Simulation summary

r²SCAN gives a phosphorus antisite on the gallium site in zinc-blende gallium phosphide [F-43m, No. 216] (overall spin moment 0 μB when the defect charge is 0, 1 μB when it is -1) (remark: this method missed its lab check) an ε(1-/0) − Ev of 1.60 eV and an Ec − ε(1-/0) of 0.25 eV.
r²SCAN ΔSCF on r²SCAN+rVV10 geometries gives a C atom (bonded to 3 H and Pt; one of 3 alike) of intact adsorbed Pt(MeCp)Me3 on bare (100)-oriented germanium surface with asymmetric dimers in a primitive (2×2) pattern (surface concentration Γ = 0.78 nm⁻²) (remark: not checked against measurements; partly dissociated, with a bond stretched by over 18%; at best metastable, as a reacted form is lower) a core-level C 1s binding-energy shift (relative to C bonded to 3 H and Pt in gaseous Pt(MeCp)Me3) of -1.16 eV, an initial-state part of the C 1s shift (relative to C bonded to 3 H and Pt in gaseous Pt(MeCp)Me3) of 0.72 eV and a final-state (screening) part of the C 1s shift (relative to C bonded to 3 H and Pt in gaseous Pt(MeCp)Me3) of -1.88 eV.
r²SCAN predicts that the 36 In atoms in amorphous phase of In-Ga-Zn-O with 2:1:1 cation stoichiometry (defect-free quenched configuration #8) (remark: not checked against measurements; a learned potential made the glass) has a SD over atoms of the In 1s chemical shift (initial state) of 0.29 eV, a lowest In 1s core-electron binding energy (CEBE) shift from the site average in the initial-state picture of -0.63 eV and a most positive initial-state In 1s chemical shift from the average binding energy of these indium atoms of 0.57 eV.
harmonic transition-state theory on rev-vdW-DF2 predicts that transfer of one I atom from adsorbed cyclo[CH(SiI2)CHCHCHCH] to the surface, giving cyclo[CH(SiI)CHCHCHCH]*, on the silicon-terminated (110) facet of Mo5Si3 (remark: this method missed its lab check on barriers; a bond is so stretched that an adsorbate may be little more than its pieces; only an estimate, as no saddle converged) has a log10 of the reverse reaction rate per site in s⁻¹ at unit coverages and 300 °C of 3.9.
ωB97M-V/SMD//B3LYP-D4 gives the aqueous cleavage of the Ti-N bond of Ti(NH2)3-NHTi(NH2)3 (a cluster model of a nitrogen-rich nitride of Ti) by HO2⁻ (keeping its O-O bond) (3 further explicit waters, etchant at 1 mol/L, a path on which the metal first binds the new group) (remark: this method missed its lab check; includes the metal's uptake of water; the metal may hold too few waters; forms with a further bridge, which can be much lower, were left out) an Int4 free energy relative to the separate reactants at 25 °C (bond whole, new non-water group on the metal) of -413.2 kJ/mol, a TS4 Gibbs energy ΔG referenced to the separate reactants at 25 °C (Ti–N bond rupture) of -367.3 kJ/mol and a G_rel of the product complex (25 °C, reference: infinitely separated reactants) of -396.3 kJ/mol.
HSE predicts that a carbon dopant on an aluminum site in cubic Al8SbAs7 [F-43m, No. 216] (ordered alloy, 16e site, 3 As + 1 Sb neighbours at a mean 2.49 Å) (remark: this method missed its lab check on levels) has a zero-phonon line (ZPL) for hole capture at q = 0 of 1.24 eV, a relaxation energy for hole capture in charge state 0 of 0.15 eV, an average phonon energy for hole capture in charge state 0 of 36 meV, a HR factor S, lower limit (h⁺ capture, charge state 0) of 4.2, a classical hole capture barrier (q = 0) of 1.95 eV and a PL peak position for radiative hole capture by the 0 charge state of 1.09 eV.
r²SCAN gives an N vacancy near the interface of SiO2 on Si3N4 (model 2) (d = 2.2 Å from interface 2 into a-Si3N4, local coordination 3 × Si) (remark: one site in one model; a metastable level in HSE06; the glass itself may hold the carrier; the defect moves or rebonds away from this site; the same calculation in HSE06 missed its lab check) a thermodynamic transition level ε(-2/-3) relative to the valence band maximum of amorphous Si3N4 of 3.48 eV.
r²SCAN with half a core hole gives an O atom (of a hydroxyl; neighbours Ga at 2.08 Å (which has 5 O), In at 2.23 Å (6 O), In at 2.33 Å (5 O); H at 0.973 Å; 0.97 Å from the defect) at interstitial H (charge +1; as a hydroxyl; nearest metals Ga at 2.5 Å, In at 2.7 Å, Ga at 2.8 Å, Zn at 2.8 Å and In at 2.9 Å) in amorphous phase of In-Ga-Zn-O with 2:2:1 cation stoichiometry (convolved with a 1 eV broadening function, energies calibrated on the observed peak of ZnO) (remark: such values missed their lab check; a learned potential made the glass) an E_onset (O K-edge, σ = 0.25 Mb) of 533.88 eV, an O K-edge XAS centroid (528–548 eV) of 539.88 eV, an O K-edge XAS peak position (1st of 2 peaks) of 538.4 eV and an O K-edge photoabsorption peak location (no. 2 of 2) of 540.3 eV.
r²SCAN predicts that BAs (F-43m) at a substitutional Si doping level of 5.7×10²⁰ cm⁻³ (As-site dopant fraction x = 1.56%) (without spin-orbit coupling, periodic arrangement of neutral dopant atoms, undoped bulk r2SCAN cell dimensions) (remark: not checked against measurements) has a host-core-aligned shift of the valence band maximum (VBM) with doping of 0.072 eV, an unfolded weight at the valence band edge Ev of 98 %, a VBM weight on Si of 1.7 %, a dopant-induced CB edge shift (host-core reference) of 0.034 eV, a fraction of spectral weight preserved at the conduction band edge of 100 % and a Si-projected weight of the conduction-band edge of 0.4 %.
HSE gives the gold interstitial in monoclinic tungsten trioxide [P21/c, No. 14] (remark: this charge state isn't settled) a r_min(Au–O), charge state q = +4 of 1.97 Å, a r_min(Au–O), charge state q = +3 of 1.94 Å and a r_min(Au–O), charge state q = +1 of 2.33 Å.
harmonic transition-state theory on RPBE//rev-vdW-DF2 gives the reaction Ir(CH2CHCHCH2)(Cp)* → Ir(CH2CHCCH2)(Cp)* + H* on Ir(211) precovered with 1.6 (Cp) per nm² (simulation cell of 1.82 nm² in the surface plane) (remark: may be too fast, as any rise to the separated fragments isn't counted) a 200 °C forward rate constant, log10(k/s⁻¹) of 6.5, a 300 °C forward rate constant, log10(k/s⁻¹) of 7.6, a 400 °C forward rate constant, log10(k/s⁻¹) of 8.4 and a log10(reaction probability per collision from the gas) at 300 °C, site blocking by the layer ignored of 0.0.
r²SCAN gives an extra Ti atom in OSG (SiCOH) in which one quarter of the bridges are CH2 (in the +2 charge state, mean over the most stable site of each cell) (remark: this method missed its lab check; the glass is a bond-switching model) a NN distance around Ti of 2.18 Å.